Within EAM (force field), Zr6Fe7 (R-3m) is found to have a shear modulus (Hill average) of 81.22 GPa, a Young's modulus (Hill average) of 211.3 GPa, an elastic constant C11 of 289.7 GPa, an elastic constant C12 of 125.0 GPa, an elastic constant C13 of 103.0 GPa and an elastic constant C33 of 352.6 GPa.
Within MACE-MPA-0 (machine-learned potential), Ti₃VFe₄ (P4/mmm) is found to have a shear modulus (Hill average) of 92.18 GPa, a Young's modulus (Hill average) of 234.7 GPa, an elastic constant C11 of 297.7 GPa, an elastic constant C12 of 103.1 GPa, an elastic constant C13 of 108.0 GPa and an elastic constant C33 of 319.2 GPa.
BaGaAl (P-6m2) was studied in MACE-MPA-0 (machine-learned potential), where its shear modulus (Hill average) equals 22.40 GPa, its Young's modulus (Hill average) equals 55.33 GPa, its elastic constant C11 equals 67.44 GPa, its elastic constant C12 equals 20.18 GPa, its elastic constant C13 equals 19.01 GPa and its elastic constant C33 equals 61.97 GPa.
Ca₃Lu₄O₉ (R3) was studied in SevenNet-l3i5 (machine-learned potential), where its shear modulus (Hill average) equals 52.61 GPa, its Young's modulus (Hill average) equals 138.2 GPa, its elastic constant C11 equals 215.3 GPa, its elastic constant C12 equals 98.30 GPa, its elastic constant C13 equals 59.13 GPa and its elastic constant C33 equals 249.3 GPa.